First-principles data

H in an interstitial position in tetragonal calcium carbide (CaC2) (space group I4/mmm, #139) was studied in HSE06, where its (1+/0) level relative to the valence band maximum equals 2.54 eV and its (1+/0) level's depth below the conduction band minimum equals 0.07 eV.

Substitutional F on the I site in rhombohedral BiI3 (equilibrated with the crystal's decomposition phases) was studied in r2SCAN+rVV10 with HSE06 band edges, where its E_f(q = +2, EF = E_VBM) equals 1.18 eV, its E_f(q = 0, EF = E_VBM) equals 0.62 eV, its E_f(q = -1, EF = E_VBM) equals 3.52 eV and its E_f(q = -2, EF = E_VBM) equals 5.50 eV.

Interstitial Tl in orthorhombic TlVO(SO4)2 (space group P212121, #19) (at the chemical potential limit most favorable to the defect) was studied in r2SCAN with HSE06 band edges (remark: further charges may be stable), where its E_f(q = +1, EF = E_VBM) equals -1.39 eV and its E_f(q = 0, EF = E_VBM) equals 0.49 eV.

Within r2SCAN+rVV10, the (0 0 1) facet of tetragonal ordered Mg0.2Hg0.8Te (space group I-4m2, #119) (half a layer of Hg termination above Te, Hg, Te, Hg, Te and Mg and, on the other side, half a layer of Hg termination above Te, Hg, Te and Mg) is found to have a mean specific surface energy of 0.23 J/m2 and a mean surface stress (fxx + fyy)/2 (tension positive) of 0.3 N/m.

Diffusion of interstitial Zn in 4H-SiC (q = +2) was studied in HSE06 (remark: this method missed its lab check), where its activation energy for migration in the (0 0 1) plane equals 1.36 eV.

Within r2SCAN, the (1 0 3) facet of tetragonal Sr2Ca2P2O (space group I4/mmm, #139) (half a layer of Sr2Ca termination above P) is found to have an energy separation of unfilled surface states below the conduction-band bottom of 0.64 eV and an average surface stress (fxx + fyy)/2 (positive in tension) of 0.2 N/m.

Within r2SCAN+rVV10 with HSE06 band edges, substitutional La on the Ge site in triclinic ordered GeSe0.75S0.25 (space group P-1, #2) (Wyckoff 2i, at 0.24 0.87 0.38 in direct coordinates) (remark: further charges may be stable) is found to have a (1+/0) level relative to the valence band maximum of 1.44 eV and a (1+/0) level's depth below the conduction band minimum of 0.01 eV.

Within r2SCAN, substitutional B on the Ga site paired with a vacant As site in zinc-blende GaAs (space group F-43m, #216) (remark: B_Ga–v_As can rearrange into a lower defect) is found to have a (3+/1+) level relative to the valence band maximum of -0.12 eV.